SrScAgS3 in Cmcm, no. 63
functional: MACE-MPA-0+D3(BJ) (machine-learned potential)
energy of formation: -1.63 eV per atom

LuInSe2 in R3m, no. 160, ε_biax = +0.5% in the (0001) plane
functional: HSE06
volume: 28.1 Å³ per atom

Ba2Au2Sn in Immm, -1.5% biaxial strain in the (100) plane
functional: HSE06
calculated band gap: 0.00 eV

Ba2CdSe2F2 in P-4m2, no. 115
functional: mTASK
hole mass (harmonic mean over directions): 1.101 m_e